Calculated properties

ωB97M-V//r²SCAN+rVV10 run on amorphous SiO2 with a methylated surface, used as a model of SiOCH, having 2.8 Si-CH3 and 1.4 OH per square nanometer, bis(2,4-dimethylpentadienyl)ruthenium adsorbed on a full inhibitor layer of acetic acid (bound by AcOH + OH* → C2H3O2* + H2O; 0.7 per nm²), simulation cell cross-section 1.45 nm² (remark: not checked against measurements; one patch of a glass that a learned potential made; the slab may have a lower form) finished: energy change on adsorption of the intact molecule (negative if bound) = -0.71 eV
ωB97M-V//r²SCAN+rVV10 run on amorphous Si3N4 with 4.3×10¹⁴ cm⁻² NH2 and 4.3×10¹⁴ cm⁻² NH, tricarbonyl(trimethylenemethane)ruthenium adsorbed on a full inhibitor layer of HCOOH (bound by HCOOH + NH2* → CHO2* + NH3; 4.3 per nm²), less one molecule per cell,, simulation cell cross-section 1.16 nm² (remark: not checked against measurements; one patch of a glass that a learned potential made; the slab has a lower form) finished: energy change on adsorption of the intact molecule (negative if bound) = -0.68 eV
optB88-vdW//r²SCAN+rVV10 run on bare Ru(0001), methoxo(methyl)bis(methylcyclopentadienyl)hafnium adsorbed on a full inhibitor layer of butanethiol (bound by BuSH → C4H9S* + ½ H2; 5.7 per nm²), 1.57 nm² cell (remark: not checked against measurements) finished: energy change on adsorption of the intact molecule (negative if bound) = -0.83 eV